First-principles data

Compound	Symmetry	Case	Theory	Remark	Result
Ta2Mo2Se7Te	Pm	neutral Se-on-Mo antisite (next to 5 Se and 1 Te), 24-atom cell	rVV10	-	average DOS within approximately ±0.4 eV of the Fermi level 0.482 states/eV per atom
Pd5Ag2Au2Sn3	Imm2	-	HSE06	-	calculated bandgap 0.0 eV
Al3Sb2As	Cmcm	-	MACE-MPA-0 (machine-learned potential)	-	modulus of rigidity (Hill average) 19.97 GPa; isotropic Young's modulus in the Voigt–Reuss–Hill (VRH) scheme 53.68 GPa; frequency of the highest optical mode at Γ in the computed cell 253.7 cm-1; alloy formation enthalpy from the P63/mmc parent compounds AlAs and AlSb 11.38 meV atom⁻¹; Voigt-Reuss-Hill Poisson ratio ν_VRH 0.344; longitudinal sound speed in the polycrystalline material 4.063 km/s
Hf2GaC	R3m	Sn substitutional on Ga, 1 out of 7	PBEsol	-	average DOS within approximately ±0.4 eV of the Fermi level 0.331 states/eV per atom
LaFeAl4	Pmma	Pb substitutional on Al (next to 6 Al, 2 Fe and 4 La), 1 out of 16	optPBE-vdW	-	average DOS within approximately ±0.4 eV of the Fermi level 0.516 states/eV per atom
Zr5TiC6	P-1	-	LDA	-	average DOS within approximately ±0.4 eV of the Fermi level 0.163 states/eV per atom
VMo2CrN4	P-6m2	(11-20) surface, 4.1 Å film	mBEEF	doubtful: it includes the strain energy of another functional's geometry	surface energy γ 2.4 J m-2
Ni3GaTe2	P6_3/mmc	ultrathin sheet, layer count 4	HSE06+D3(BJ)	-	WF 4.5 eV
Hf3SiO8	Immm	-	SevenNet-l3i5 (machine-learned potential)	-	cell volume per atom 11 A^3/atom
Ti5NbZn6	Immm	-	MACE-MPA-0 (machine-learned potential)	-	formation energy -0.2 eV atom⁻¹
SnGe4Si	P1	As substitutional on Sn (next to 2 Ge and 2 Si), 1 out of 4	r2SCAN+rVV10+SOC	-	average DOS within approximately ±0.4 eV of the Fermi level 0.158 states/eV per atom
cubic perovskite BaFeO3	-	As substitutional on Fe, 1 out of 7	r²SCAN	-	average DOS within approximately ±0.4 eV of the Fermi level 0.127 states/eV per atom; total spin magnetic moment of the cell 25 Bohr magnetons
stannite Cu2CdSiTe4	I-42m	Se substituting for Cu, 1 in 8	PBEsol	-	ΔE_sub 1.6 eV
cubic dizirconium carbide (001) surface	-	d_slab = 9.3 Å	HSE06	-	ionization potential (IP) 3.6 eV
elemental iron	-	slab model of the (0001) surface, t ≈ 8 Å, outermost Fe atoms replaced with In	AM05	-	net magnetization 0.4 Bohr magnetons per atom
Bi2AsSe	R-3m	neutral As-on-Bi antisite, relative to the pure elements, supercell of 28 atoms	LAK	doubtful: it includes the strain energy of another functional's geometry	E_form -0.2 eV
Y3TiFe8	Cm	Ni substitutional on Fe (site 2 of 4), 1 out of 24	r²SCAN	doubtful	average DOS within approximately ±0.4 eV of the Fermi level 0.575 states/eV per atom; spin polarisation of the electronic states near the Fermi level -43.65 %; total spin magnetic moment of the cell 41.42 Bohr magnetons; largest local magnetic moment (spin contribution) 2.668 Bohr magnetons
thortveitite-type scandium pyrosilicate	-	Na substitutional on Sc, 1 out of 6	MS0	doubtful: it includes the strain energy of another functional's geometry	ΔE_sub 9.2 eV
SrCaCuGe2Si	Fmmm	Ti substituting for Ca, 1 in 4	PBEsol	-	average DOS within approximately ±0.4 eV of the Fermi level 0.353 states/eV per atom; spin polarisation of the electronic states near the Fermi level 6.94 %
RhIn2	Fm-3m	(111) surface, 10.9 Å film	HSE06	doubtful	average DOS within approximately ±0.2 eV of the Fermi level 0.450 states/eV per atom
Mo3PtS4Te4	R3m	-	HSE06	-	average DOS within approximately ±0.4 eV of the Fermi level 0.193 states/eV per atom
HfN	P63/mmc	-	r2SCAN+D3(BJ)	-	average DOS within approximately ±0.2 eV of the Fermi level 0.252 states/eV per atom
MgAl2GeO6	C2/c	In substituting for Mg, 1 in 4	HSE06	-	length of lattice vector a 8.789 Å; length of lattice vector b 10.46 Å; c 5.632 Å; doped-site bond distance d_avg, averaged over the 6 nearest neighbours 2.459 Å; volume change per atom 3.910 %
MnFeNiGa	F-43m	-	HSE06	doubtful	cell volume per atom 13 A^3/atom
La12AsPS10	C2/m	-	MVS	-	calculated bandgap 0.0 eV
Sr2NiTaO6	I4/m	La substituting for Sr, 1 in 8	HSE06	-	average DOS within approximately ±0.4 eV of the Fermi level 0.074 states/eV per atom; spin polarisation of the electronic states near the Fermi level 100 %; total spin magnetic moment of the cell 5 Bohr magnetons; largest local magnetic moment (spin contribution) 1.246 Bohr magnetons
Ba2Cu2SSe2	C2/m	neutral Se vacancy defect, 28-atom host supercell	r2SCAN+D4	-	calculated widest DOS gap near the Fermi level EF 1.020 eV; calculated gap between the highest occupied and lowest unoccupied levels 1.020 eV
AuHS	Aem2	ultrathin sheet, layer count 3	LDA	-	ionization potential (IP) 5.0 eV
Ga4P3As	P222_1	Ge substitutional on As, 1 out of 4	PBEsol	-	ΔE_sub 1.3 eV
LaAuAl	Imm2	neutral La vacancy defect (12-fold site), 24-atom host supercell	HISS	-	average DOS within approximately ±0.4 eV of the Fermi level 0.460 states/eV per atom
rhombohedral sodium niobium oxide	R3c	Pb substitutional on Na, 1 out of 8	MS-PBEl	doubtful: it includes the strain energy of another functional's geometry	ΔE_sub 3.0 eV
Nb3CoRu2Si3	Amm2	-	MACE-MPA-0 (machine-learned potential)	-	modulus of rigidity (Hill average) 92.11 GPa; isotropic Young's modulus in the Voigt–Reuss–Hill (VRH) scheme 241.2 GPa; frequency of the highest optical mode at Γ in the computed cell 408.4 cm-1; Voigt-Reuss-Hill Poisson ratio ν_VRH 0.310; longitudinal sound speed in the polycrystalline material 6.446 km/s; polycrystalline transverse sound velocity 3.385 km/s